DFT results

MgCu2-type ZrW2, (210) face by DFT (r2SCAN) -> surface energy per unit area 3.28 J/m^2
orthorhombic ZrPdAs (space group #59), (031) face by DFT (r2SCAN) -> surface energy per unit area 1.39 J/m^2
triclinic KBi4Cu3W8O32 (space group #2), (110) face by DFT (r2SCAN) -> surface energy per unit area 0.48 J/m^2
In3Ga5O12 (space group Cm), (40-1) surface by DFT (r2SCAN) -> surface energy per unit area 0.81 J/m^2
monoclinic Pd4Cu3 (space group #12), (100) face by DFT (r2SCAN) -> surface energy per unit area 1.66 J/m^2
tetragonal BaLa4Ag5 (space group #123), (111) face by DFT (r2SCAN) -> surface energy per unit area 0.78 J/m^2
K3Bi2 (space group C2/c), (10-1) surface by r²SCAN+rVV10 -> surface energy per unit area 0.38 J/m^2
orthorhombic In2SbTe3 (space group #71), (103) face by RPBE -> surface energy per unit area 0.07 J/m^2
cubic FeRu (space group #221), (100) face by DFT (r2SCAN) -> surface energy per unit area 2.76 J/m^2
hexagonal Mg3Hf5C (space group #193), (10-10) face by DFT (r2SCAN) -> surface energy per unit area 1.35 J/m^2
Mg3Ag4In (space group R-3m), (01-18) surface by DFT (r2SCAN) -> surface energy per unit area 0.85 J/m^2
monoclinic Cd2ZnTe3 (space group #9), (010) face by r²SCAN+rVV10 -> surface energy per unit area 0.39 J/m^2